DFT results

ScIr3Si7 [R-3c] / r²SCAN / iridium d-orbital partial density of states at the Fermi energy, N_d(E_F): 0.0284 per eV per Ir atom